Computed values

Compound; Space group; Functional; Result
Ti2TaMn; I4/mmm; DFT (PBEsol); "lattice constant a 4.249 Å; lattice constant c 13.30 Å; density 9.174 g/cm³; mean distance to the nearest neighbour 2.638 Å"
zinc cyanamide; P63/mmc; HSE06 hybrid DFT; calculated smallest direct gap 3.182 eV